Calculated properties

GaNiNb6 (Pm-3)
functional: PET-OMat-S (machine-learned potential)
Voigt–Reuss–Hill shear modulus: 62.38 GPa
Hill Young's modulus E_H: 165.9 GPa
stiffness matrix element C11: 284.6 GPa
stiffness matrix element C12: 100.8 GPa
stiffness matrix element C44: 47.91 GPa
Poisson's ratio (Voigt–Reuss–Hill average): 0.329

Ga2ZnSeSTe2 (P1)
functional: PET-MAD-S 1.6+D3(BJ) (machine-learned potential)
Voigt–Reuss–Hill shear modulus: 25.62 GPa
Hill Young's modulus E_H: 63.63 GPa
highest phonon frequency at q = 0 for the cell used in the calculation: 317.8 cm^-1
energy relative to the composition-weighted average of ZnGa2S2Te2 and ZnGa2Se2Te2 in their P1 forms: 1.259 meV per atom
Poisson's ratio (Voigt–Reuss–Hill average): 0.242
v_L (polycrystal): 3.800 km/s

Ba3GeO5 (P-43m)
functional: SevenNet-l3i5 (machine-learned potential)
Voigt–Reuss–Hill shear modulus: 23.76 GPa
Hill Young's modulus E_H: 64.13 GPa
stiffness matrix element C11: 92.27 GPa
stiffness matrix element C12: 60.27 GPa
stiffness matrix element C44: 30.98 GPa
Poisson's ratio (Voigt–Reuss–Hill average): 0.349

Mg3Ti2 (R-3m)
functional: SevenNet-l3i5 (machine-learned potential)
Voigt–Reuss–Hill shear modulus: 9.88 GPa
Hill Young's modulus E_H: 27.97 GPa
stiffness matrix element C11: 76.13 GPa
stiffness matrix element C12: 57.32 GPa
stiffness matrix element C13: 33.64 GPa
stiffness matrix element C33: 92.97 GPa

Sc2Rb2F4Br3Cl (I4mm)
functional: PET-MAD-S 1.6 (machine-learned potential)
Voigt–Reuss–Hill shear modulus: 22.50 GPa
Hill Young's modulus E_H: 57.13 GPa
highest phonon frequency at q = 0 for the cell used in the calculation: 554.2 cm^-1
energy relative to the composition-weighted average of RbScF2Cl2 and RbScF2Br2 in their P4/mmm forms: 1.839 meV per atom
Poisson's ratio (Voigt–Reuss–Hill average): 0.270
v_L (polycrystal): 4.570 km/s

Zn3InAu2 (P-4m2)
functional: MACE-MPA-0 (machine-learned potential)
Voigt–Reuss–Hill shear modulus: 4.19 GPa
Hill Young's modulus E_H: 12.30 GPa
stiffness matrix element C11: 76.74 GPa
stiffness matrix element C12: 52.12 GPa
stiffness matrix element C13: 61.01 GPa
stiffness matrix element C33: 68.03 GPa

CuIr4 (I4/m)
functional: PET-OMat-S (machine-learned potential)
Voigt–Reuss–Hill shear modulus: 136.5 GPa
Hill Young's modulus E_H: 352.8 GPa
stiffness matrix element C11: 430.4 GPa
stiffness matrix element C12: 211.2 GPa
stiffness matrix element C13: 210.6 GPa
stiffness matrix element C33: 426.5 GPa

Ni4Pt4SrBa3 (Pmm2)
functional: MACE-MPA-0 (machine-learned potential)
Voigt–Reuss–Hill shear modulus: 29.84 GPa
Hill Young's modulus E_H: 79.57 GPa
highest phonon frequency at q = 0 for the cell used in the calculation: 156.3 cm^-1
energy relative to the composition-weighted average of SrPtNi and BaPtNi in their Imma forms: 9.821 meV per atom
Poisson's ratio (Voigt–Reuss–Hill average): 0.333
v_L (polycrystal): 3.384 km/s

pyrite-type Bi2Pt
functional: PET-OMAD-S (machine-learned potential)
Voigt–Reuss–Hill shear modulus: 27.36 GPa
Hill Young's modulus E_H: 74.36 GPa
stiffness matrix element C11: 125.4 GPa
stiffness matrix element C12: 69.11 GPa
stiffness matrix element C44: 26.84 GPa
Poisson's ratio (Voigt–Reuss–Hill average): 0.359

BaHfSbP (Cm)
functional: SevenNet-l3i5 (machine-learned potential)
Voigt–Reuss–Hill shear modulus: 26.70 GPa
Hill Young's modulus E_H: 68.92 GPa
highest phonon frequency at q = 0 for the cell used in the calculation: 304.0 cm^-1
energy relative to the composition-weighted average of BaHfP2 and BaHfSb2 in their R-3m forms: -14.46 meV per atom
Poisson's ratio (Voigt–Reuss–Hill average): 0.291
v_L (polycrystal): 3.649 km/s

AlScCu2Cl8 (C2)
functional: PBEsol+D3(BJ)-ATM
Voigt–Reuss–Hill shear modulus: 8.18 GPa
Hill Young's modulus E_H: 20.97 GPa
highest phonon frequency at q = 0 for the cell used in the calculation: 480.8 cm^-1
energy relative to the composition-weighted average of CuScCl4 and CuAlCl4 in their I-4 forms: 0.940 meV per atom
Poisson's ratio (Voigt–Reuss–Hill average): 0.282
v_L (polycrystal): 3.041 km/s

Na8SeO3 (Pm-3m)
functional: PET-OMAD-S (machine-learned potential)
Voigt–Reuss–Hill shear modulus: 21.46 GPa
Hill Young's modulus E_H: 54.06 GPa
highest phonon frequency at q = 0 for the cell used in the calculation: 325.9 cm^-1
Poisson's ratio (Voigt–Reuss–Hill average): 0.260
v_L (polycrystal): 5.116 km/s
v_t (polycrystal): 2.915 km/s

RbInGeBr6 (P312)
functional: GGA-PBEsol
Voigt–Reuss–Hill shear modulus: 4.33 GPa
Hill Young's modulus E_H: 11.64 GPa
stiffness matrix element C11: 23.98 GPa
stiffness matrix element C12: 14.20 GPa
stiffness matrix element C13: 9.38 GPa

BiCdP (C2)
functional: PET-MAD-S 1.6 (machine-learned potential)
Voigt–Reuss–Hill shear modulus: 16.82 GPa
Hill Young's modulus E_H: 43.06 GPa
Poisson's ratio (Voigt–Reuss–Hill average): 0.280
v_L (polycrystal): 2.825 km/s
v_t (polycrystal): 1.561 km/s
elastic-constant Debye temperature T_D: 170.0 K

CaBO3 (P1)
functional: GGA-PBEsol
Voigt–Reuss–Hill shear modulus: 34.72 GPa
Hill Young's modulus E_H: 88.70 GPa
Poisson's ratio (Voigt–Reuss–Hill average): 0.278
v_L (polycrystal): 6.359 km/s
v_t (polycrystal): 3.529 km/s

V4Ta2C3N3 (P3m1)
functional: MACE-MPA-0 (machine-learned potential)
Voigt–Reuss–Hill shear modulus: 111.5 GPa
Hill Young's modulus E_H: 289.4 GPa
stiffness matrix element C11: 476.8 GPa
stiffness matrix element C12: 150.9 GPa
stiffness matrix element C13: 139.5 GPa
stiffness matrix element C33: 360.5 GPa